compound; space group; functional; average self-force constant of Cu [N/m]; average self-force constant of Mg [N/m]; average self-force constant of Sn [N/m]; average self-force constant of S [N/m]
CuMg3Sn2S8; Imm2, No. 44; r2SCAN; 61; 94; 154; 117